DFT results

According to r2SCAN+rVV10, the (110) surface plane of VMnFeGa in F-43m, No. 216 (4.0 Å thick film) (remark: doubtful) has a magnetic moment of 0.85 Bohr magnetons per atom.